{"formula": "HfTi3Si4", "sg": "P21/m", "case": "P21/m order with 30% unlike pairs", "xc": "RPBE", "remark": "doubtful: it includes the strain energy of another functional's geometry", "energy per atom referenced to the Pm atomic arrangement [meV per atom]": 2.817}
{"formula": "NbTaO₅", "sg": "P1, #1", "case": "P1 ordered phase, 67% dissimilar pairs", "xc": "rSCAN", "remark": "doubtful: it includes the strain energy of another functional's geometry", "energy per atom referenced to the Pm atomic arrangement [meV per atom]": -4.126}